Calculations on monoclinic C6H15NO8 [P21] with r2SCAN+rVV10 yield an average electron effective mass of 7.80 mₑ.

With r2SCAN shifted to the HSE06 gap, we obtain for monoclinic PtAu(SO4)2 [C2/m] a n(589 nm) at 33° from the a axis of 0.55, a refractive index along the b axis at 589 nm of 1.59 and a principal index of refraction at λ = 589 nm with vibration direction 49° from c of 1.68.

Calculations on monoclinic AgBO2 [C2/m] with r2SCAN shifted to the HSE06 gap yield a direct absorption onset at α = 1 μm⁻¹ of 4.13 eV, a theoretical optical absorption onset relative to Eg of 0.91 eV, a direct absorption onset at α = 10 μm⁻¹ of 4.92 eV, a direct contribution to the absorption coefficient at 589 nm of 0.00 per μm and an ideal solar cell efficiency for a 0.5 μm thick absorber with direct absorption only of 0.7 %.

With r2SCAN meta-GGA, we obtain for cubic MoFe4Cu [F-43m] a PDOS(EF) of molybdenum 4d orbitals per eV per atom of Mo of 0.38, a PDOS(EF) of iron 3d orbitals per eV per atom of Fe of 0.34 and a PDOS(EF) of copper 3d orbitals per eV per atom of Cu of 0.062.

With r2SCAN meta-GGA, we obtain for tetragonal Rb2AcTa2O7 [I4/mmm] a minimum Ta–O interatomic distance of 1.85 angstrom, a minimum Ac–O interatomic distance of 2.74 angstrom and a minimum Rb–O interatomic distance of 2.89 angstrom.

With r2SCAN meta-GGA, we obtain for orthorhombic CoNi5Pd2 [Immm] a cobalt site moment of 2.07 μB and a palladium site moment of 0.19 μB.

With r2SCAN+rVV10, we obtain for monoclinic Fe2TaS3 [P21/m] a ρλ along the worst axis of 333 ×10⁻¹⁶ Ω m² and a spin polarisation of the current of -34 %.

Calculations on triclinic Na2TlVBr6 [P1] with r2SCAN+U+rVV10 yield a formation enthalpy of -1.28 eV per atom.

With r2SCAN meta-GGA, we obtain for monoclinic Sr3Pt2Sn3 [C2/m] a spectral extent of optical hyperbolicity of 0.00 eV and a mean ε2 over 800–2500 nm (interband only, no Drude term) of 33.

Calculations on Ag2CO3 [P21/m] with r2SCAN meta-GGA yield a single-crystal elastic constant C11 of 61.7 GPa, a single-crystal elastic constant C12 of 44.3 GPa, a single-crystal elastic constant C13 of 56.4 GPa, a single-crystal elastic constant C22 of 165 GPa, a single-crystal elastic constant C23 of 96.6 GPa and a single-crystal elastic constant C33 of 129 GPa.

With r2SCAN meta-GGA, we obtain for Y2MgIr3Ga4 [P-4m2] an electronic density of states N(EF) with SO coupling of 0.48 per eV per atom.

Calculations on orthorhombic LuCo5P3 [Pnma] with r2SCAN meta-GGA yield a barycentre of the filled part of the P 3p band referenced to the Fermi energy of -5.47 eV.